Computed values

Within DFT (PBEsol), a neutral silicon vacancy (V_Si) in YRuSi (P4/nmm) (supercell size: 24 atoms, reference: pure elements) is found to have an E_f of 4.40 eV.
the Ag2CuSnSe4(1 0 0) surface (I-4) (thickness t = 11.7 Å) was studied in GAM, where its ionisation energy equals 4.99 eV.
Within BLYP, the SnZn2Sb2(1 0 0) surface (I4cm) (thickness t = 12.5 Å) (remark: doubtful: it includes the strain energy of another functional's geometry) is found to have a surface energy σ of 0.08 J/m².
A neutral calcium vacancy (V_Ca) (site 1 of 2) in Ca8Pt5Au (I-4) (supercell size: 28 atoms, reference: pure elements) was studied in r2SCAN meta-GGA, where its E_f equals 1.72 eV.
Within HSE06 hybrid DFT, the orthorhombic BiVO4(0 1 0) surface (thickness t = 5.9 Å) is found to have an ionisation energy of 8.40 eV.
the SnGe2Si2(1 1 0) surface (C2/m) (8.0 Å film with H-terminated surfaces) was studied in DFT (PBEsol), where its EA equals 3.35 eV.
A (110) surface slab of CuAu5Sn4 (approximately 12 Å thick, with Ag on the outermost Sn sites) was studied in HSE06 hybrid DFT, where its calculated E_gap equals 0.00 eV.
Within PET-MAD-S 1.6 (machine-learned potential), Y2TeSe2 (C2/m) is found to have a B_0 of 39 GPa.
the Li2PbGeSe4(1 0 0) surface (I-42m) (thickness t = 6.8 Å) was studied in HSE06 hybrid DFT, where its EA equals 4.10 eV.
A tin dopant on a molybdenum site (Sn_Mo) in HfZrMoN3 (P6_3mc) (1 out of 8) was studied in N12 (remark: doubtful: it includes the strain energy of another functional's geometry), where its substitution energy equals 2.71 eV.
A zirconium dopant on a titanium site (Zr_Ti) in TiSn2S2Se4 (P-3m1) (1 out of 4) was studied in vdW-DF-cx (remark: doubtful: it includes the strain energy of another functional's geometry), where its substitution energy equals -0.80 eV.
Within PET-OMat-S (machine-learned potential), a tellurium dopant on a sulfur site (Te_S) (site 4 of 5) in Hg2Zn6S5Se3 (P3m1) (1 out of 15) is found to have a substitution energy of 0.79 eV.
Ba2CaB2Se6 (C2/m) was studied in r2SCAN meta-GGA, where its electron effective mass equals 0.89 m₀.
Within HSE06 hybrid DFT, chalcopyrite AgAlTe2 is found to have a calculated largest spacing between adjacent energy levels near the Fermi level of 2.135 eV and a calculated gap between the highest occupied and lowest unoccupied levels of 2.135 eV. As measured, it has a band gap of 2.27 eV.
A nitrogen dopant on a chlorine site (N_Cl) (site 2 of 4) in Sc5CCl8 (C2/m) (1 out of 16) was studied in DFT-LDA (remark: doubtful: it includes the strain energy of another functional's geometry), where its substitution energy equals 1.46 eV.
Within HSE06 hybrid DFT, a (100) surface slab of IrSn4 (approximately 13 Å thick, with Pb on the outermost Sn sites) is found to have a calculated E_gap of 0.00 eV.
Within HSE06 hybrid DFT, the (100) surface of LaCN2F (Cmcm) (5.8 Å film) is found to have an EA of 1.40 eV.
Within DFT (PBEsol), Ti6AlGaC (F-43m) is found to have a mass density of 4.892 g cm⁻³, an avg. NN distance r_NN of 2.254 Å, an a-axis length of 8.131 Å, an average bond length from Ga to its 12 closest atoms of 2.875 Å and an average bond length from Al to its 12 closest atoms of 2.875 Å.
Within r2SCAN+rVV10, WMo2VSe8 (Pmm2) is found to have a D(E) averaged from about 0.4 eV below to about 0.4 eV above E_F of 0.322 states/eV per atom.
Within r2SCAN meta-GGA, a vanadium dopant on a tantalum site (site 2 of 2) in Ta4TiC5 (R-3m) (1 out of 16) is found to have a substitution energy of 0.41 eV.
the GeTe2(1 1 0) surface (I-42d) (thickness t = 12.4 Å) was studied in GW (G0W0@r2SCAN), where its calculated smallest direct gap equals 1.072 eV.
Within DFT-LDA, Fe3NiSi4 (R3) is found to have a D(E) averaged from about 0.4 eV below to about 0.4 eV above E_F of 0.612 states/eV per atom, a spin polarization around the Fermi energy of -39.99 % and a largest local magnetic moment (spin contribution) of 0.699 μB.
Pd3Cu2Au3 (Amm2) was studied in PET-OMAD-S (machine-learned potential), where its E_f equals -0.09 eV per atom.
Within PBE0, a neutral nitrogen vacancy (V_N) (5-fold site) in Mg3MnN3 (Cmcm) (calculated in a cell of 28 atoms) is found to have a calculated largest spacing between adjacent energy levels near the Fermi level of 1.272 eV, a calculated gap between the highest occupied and lowest unoccupied levels of 1.272 eV, a cell spin magnetic moment of 1 μB and a largest local magnetic moment (spin contribution) of 3.314 μB.